Task: estimate the DFT-PBEsol result for Sn_In (next to 4 As) in As3In5S3 [Pm, no. 6] (1 in 15) (remark: doubtful).
Answer: substitutional energy 0.82 eV

Task: estimate the SevenNet-l3i5+D3(BJ) (machine-learned potential) result for P substituting for Se in Sc2S2Se [Immm] (1 in 7).
Answer: substitutional energy 1.81 eV

Task: estimate the mBEEF result for Au_Ag in AgCa4Mg [P4/mmm, no. 123] (1 in 4).
Answer: substitutional energy -1.07 eV

Task: estimate the r2SCAN+SOC result for Si_Ga in GaRu4Zr3 [R-3m, no. 166] (1 in 4).
Answer: substitutional energy -0.32 eV

Q: What does BLYP give for B_O in cubic MgO2 (1 in 32) (remark: doubtful: it includes the strain energy of another functional's geometry)?
A: The substitutional energy is 2.68 eV.

Task: estimate the optB88-vdW result for Ga_Pd (11-fold site) in GePd2 [P31m, no. 157] (1 in 18) (remark: doubtful: it includes the strain energy of another functional's geometry).
Answer: substitutional energy 0.61 eV

Task: estimate the DFT-r2SCAN result for As_Te (site 4 of 4) in a sheet of Se2Te2TiZr (1 in 12).
Answer: substitutional energy 0.95 eV

Task: estimate the r2SCAN+rVV10 result for Co_Cu in orthorhombic CuGeO3 (1 in 6) (remark: not the ground state; doubtful).
Answer: substitutional energy -0.53 eV

Q: What does GAM give for As_S (site 3 of 6) in Bi2Ge3S6 [Cm, no. 8] (1 in 18) (remark: doubtful: it includes the strain energy of another functional's geometry)?
A: The substitutional energy is 0.30 eV.

Q: What does DFT-HSE06 give for Ag_Si in Ni2O4Si [Fd-3m, no. 227] (1 in 4) (remark: doubtful: it includes the strain energy of another functional's geometry)?
A: The substitutional energy is 11.50 eV.

Task: estimate the DFT-PBEsol result for Bi_Zn in Mg2O3Zn [P4/mmm, no. 123] (1 in 8).
Answer: substitutional energy 4.75 eV

Task: estimate the DFT-HSE06 result for S substituting for N (site 2 of 2) in Ga6N2PAs3 [P1] (1 in 4).
Answer: substitutional energy -1.08 eV